We ran hybrid DFT (HSE06) on Ta (space group Im-3m) (under uniaxial strain of +2% in the [001] direction, other dimensions fixed) and found that its DOS within ~0.2 eV of E_F is 1.080 states/eV per atom and its mean magnitude of the group velocity on the Fermi surface is 6.951 10⁵ m/s.

We ran DFT (PBEsol) on Mg2Hg3Se3Te2 (space group R3m) (-3% biaxial strain in the (0001) plane) and found that its cell volume per atom is 29 Å³ per atom.